Simulation summary

Task: estimate the HSE06 result for FePtNi10 in No. 12 (-1.6% [010] uniaxial strain).
Answer: D(E) averaged from about 0.4 eV below to about 0.4 eV above EF 0.214 states/eV per atom, spin polarization near the Fermi level -2.45 %, max. atomic spin moment ms 3.474 Bohr magnetons, strain energy per atom 1.139 meV atom⁻¹ and σ_uniaxial (tensile > 0) -2.150 GPa

Task: estimate the SCAN+rVV10 result for In5NAs4 in No. 44.
Answer: D(E) averaged from about 0.4 eV below to about 0.4 eV above EF 0.042 states/eV per atom